{"compound": "ZnTi2N MAX phase", "system": "-1.2% [1-100] uniaxial strain", "method": "HSE06", "volume [Å³ per atom]": 12.9}
{"compound": "Nb5Mo", "space_group": "Cmmm", "method": "r²SCAN", "remark": "without LO-TO splitting", "highest zone-center phonon frequency [cm⁻¹]": 232}
{"compound": "Be3Zn2SeTe4", "space_group": "R3m", "method": "r²SCAN", "lowest optical phonon at the zone centre (negative if imaginary) [cm⁻¹]": 38.88}
{"compound": "ordered SrAg3Al0.5Ga1.5", "space_group": "P-6m2, #187", "method": "r²SCAN", "lowest optical phonon at the zone centre (negative if imaginary) [cm⁻¹]": 57.45}
{"compound": "Be2Cl3I", "space_group": "Cm", "method": "r2SCAN+D3(BJ)", "formation energy [eV per atom]": -1.45}
{"compound": "AlGa2B2Sb5", "space_group": "R3m, #160", "method": "SCAN+rVV10", "volume [Å³ per atom]": 24.3}
{"compound": "Mo2V3TiC3", "space_group": "P3m1, #156", "method": "r²SCAN", "density of states within about 0.2 eV of the Fermi level [states/eV per atom]": 0.576}
{"compound": "NbSi3C4", "space_group": "Cm, #8", "method": "r²SCAN", "density of states within about 0.2 eV of the Fermi level [states/eV per atom]": 0.352}
{"compound": "CdNa2SiSe2Te2", "space_group": "C2, #5", "method": "PBEsol", "bulk modulus [GPa]": 27}
{"compound": "RuNbP", "space_group": "F-43m, #216", "method": "OFR2", "hole mass (harmonic mean over directions) [m_e]": 0.615}
{"compound": "MgCaRb2As2", "space_group": "P-4m2, #115", "method": "N12", "volume [Å³ per atom]": 31.0}
{"compound": "ordered AgZnInTe0.5Se2.5", "space_group": "P1, #1", "method": "PET-OMat-S (machine-learned potential)", "remark": "without LO-TO splitting", "highest zone-center phonon frequency [cm⁻¹]": 213}
{"compound": "PbIrV", "space_group": "F-43m, #216", "method": "PET-OMat-S (machine-learned potential)", "shear modulus (Hill average) [GPa]": 8.03, "Young's modulus (Hill average) [GPa]": 23.69, "elastic constant C11 [GPa]": 194.2, "elastic constant C12 [GPa]": 140.0, "elastic constant C44 [GPa]": 2.41, "Poisson's ratio (Hill average)": 0.475}
{"compound": "ordered In0.25Al0.75N", "space_group": "P3m1, #156", "method": "LDA", "calculated smallest direct gap [eV]": 1.411}
{"compound": "Ca2SnSb2", "space_group": "Immm", "method": "PBEsol", "volume [Å³ per atom]": 28.5}
{"compound": "Sr2OPo", "space_group": "P4/nmm, #129", "method": "r²SCAN", "formation energy [eV per atom]": -2.38}
{"compound": "CsKBaMnBr6", "space_group": "P3m1", "method": "SCAN+rVV10", "remark": "doubtful: it includes the strain energy of another functional's geometry", "formation energy [eV per atom]": -2.00}
{"compound": "Ba3Na3AsSb2", "space_group": "P-62m, #189", "method": "r2SCAN+D4+SOC", "hole mass (harmonic mean over directions) [m_e]": 0.306}
{"compound": "ordered LaCuSb0.5P0.5", "space_group": "P-6m2, #187", "method": "r²SCAN", "volume [Å³ per atom]": 22.5}
{"compound": "ordered In2Se1.5S1.5", "space_group": "Cm, #8", "method": "r2SCAN+D3(BJ)", "mean distance from S to its 3 nearest neighbours [Å]": 2.567, "mean distance from Se to its 3 nearest neighbours [Å]": 2.681}
{"compound": "AlGaNAs", "space_group": "P222_1, #17", "system": "(010) in-plane biaxial strain of +1%", "method": "N12-SX", "calculated band gap [eV]": 0.00}
{"compound": "Ga2InPSb2", "space_group": "P3m1, #156", "method": "rMS-RPBEl", "density of states within about 0.2 eV of the Fermi level [states/eV per atom]": 0.079}
{"compound": "WScB2", "space_group": "Amm2, #38", "method": "PBEsol", "remark": "without LO-TO splitting", "highest zone-center phonon frequency [cm⁻¹]": 736}
{"compound": "BiCaKI6", "space_group": "P312, #149", "system": "(0001) in-plane biaxial strain of +0.8%", "method": "r²SCAN", "lowest optical phonon at the zone centre (negative if imaginary) [cm⁻¹]": 19.26, "mean electronic relative permittivity": 3.845, "long-wavelength refractive index (mean over directions)": 1.961, "birefringence (extraordinary less ordinary index)": -0.127}